DFT results

Task: estimate the HSE06, as a correction to r2SCAN+rVV10 result for a (11-20)-oriented surface of ZnAlSbTe in R3m.
Answer: ionisation potential at the HSE06 level 5.30 eV and HSE06 electron affinity of the most stable surface 3.14 eV

Task: estimate the r²SCAN result for ThRhSn in P-62m.
Answer: rigidity modulus 53 GPa and elastic modulus 139 GPa

Q: What does HSE06, as a correction to r2SCAN+rVV10 give for a (0001)-oriented surface of GeSb2Se4 in R3m (remark: from the mean of two unlike faces; a learned potential puts a cut that couldn't be used 0.08 J/m² lower)?
A: The ionisation potential at the HSE06 level is 4.46 eV and the HSE06 electron affinity of the most stable surface is 4.17 eV.

Q: What does HSE give for BiAsO4 in I4_1/a?
A: The computed bandgap is 4.40 eV.

Q: What does r2SCAN+rVV10 give for a (100)-oriented surface of Y3Pd4Al7 in C2/m?
A: The workfunction is 3.59 eV.

Task: estimate the r2SCAN+rVV10 result for the (10-13) surface of TiRh3Zn2 in P-3m1.
Answer: workfunction 4.71 eV

Q: What does derived from HSE06, and from the study of doping limits (r2SCAN, against HSE06's band edges) give for Cu2In2Te3S in C2?
A: The doping-limit window width is 1.11 eV.

Task: estimate the r²SCAN result for Ta2Si in Pnma.
Answer: heat of formation -0.58 eV/atom
In experiments on Ta2Si (I4/mcm), the formation enthalpy is -127 kJ/mol (298 K).

Q: What does r²SCAN give for double perovskite Ca3TeO6?
A: The volume per atom is 13.0 Å3/atom.

Q: What does r²SCAN give for Ba2CaOsO6 in Fm-3m?
A: The rigidity modulus is 62 GPa and the elastic modulus is 159 GPa.

Task: estimate the r²SCAN result for wurtz-stannite Ag2HgGeS4 in Pmn21.
Answer: bulk modulus K 58 GPa

Q: What does r2SCAN+rVV10 give for a (20-21)-oriented surface of Sc3Tc in P6_3/mmc?
A: The workfunction is 3.38 eV.

Task: estimate the r2SCAN+rVV10 result for BeSO4 in I-4.
Answer: rigidity modulus 38 GPa and elastic modulus 86 GPa

Task: estimate the r²SCAN result for Sr3AsN in Pm-3m.
Answer: volume per atom 26.3 Å3/atom

Task: estimate the r²SCAN result for Sr2Zn5Ga3 in P4mm.
Answer: volume per atom 20.1 Å3/atom

Task: estimate the r2SCAN+rVV10 result for NASICON-type NaHf2(AsO4)3.
Answer: ρ_calc 4.81 g/cm3, energy relative to the most stable decomposition products -21 meV per atom and atomization energy per atom 5.53 eV/atom

Task: estimate the r²SCAN result for RbNbSBr4 in C2.
Answer: ρ_calc 3.82 g/cm3, energy relative to the most stable decomposition products 17 meV per atom and atomization energy per atom 3.54 eV/atom

Task: estimate the r²SCAN result for the (001) surface of calcium ferrite-type MgAl2O4 in Pnma.
Answer: ionization potential (IP) 7.25 eV

Q: What does HSE give for LiCd2InSe4 in Cm?
A: The computed smallest direct band-gap energy E_g,dir is 1.67 eV and the computed band gap including spin-orbit coupling is 1.56 eV.

Task: estimate the r²SCAN result for the (01-18) surface of HfNb2C2 in R3m.
Answer: E_surf 2.28 J/m^2

Q: What does r2SCAN+U give for BiCoO(PO4) in P2_1/c?
A: The rigidity modulus is 45 GPa and the elastic modulus is 115 GPa.

Q: What does r2SCAN+rVV10 give for a (101)-oriented surface of TlBaVO4 in Pnma?
A: The electron affinity χ from a semilocal functional is 2.38 eV and the E_vac − E_VBM (semilocal DFT) is 6.14 eV.

Q: What does r2SCAN+U (on a learned potential's structures, which DFT didn't relax again where its forces were small, with any size correction from that potential's own relaxations) give for monoclinic Gd2MoO6 (ion: H, by: interstitial, directions: 3)?
A: The E_m (H_i, 3D) is 1.02 eV.

Task: estimate the r2SCAN+rVV10 result for In4AsSe3 in I4/mmm.
Answer: proportion of the equilibrium crystal habit covered by {001} faces 8.1 %